Calculated properties

When gaseous InF2(OCH3) is calculated with RPBE//r2SCAN+rVV10 (remark: only r2SCAN+rVV10 has a lab check's verdict), the dimer formation energy from two monomers per dimer, negative if bound is -1.66 eV.
We ran RPBE//r2SCAN+rVV10 on gaseous AlH3 (remark: only r2SCAN+rVV10 has a lab check's verdict) and found that its dimer formation energy from two monomers per dimer, negative if bound is -1.48 eV.
We ran r2SCAN+rVV10 on gaseous GaF2Br and found that its dimer formation energy from two monomers per dimer, negative if bound is -1.82 eV.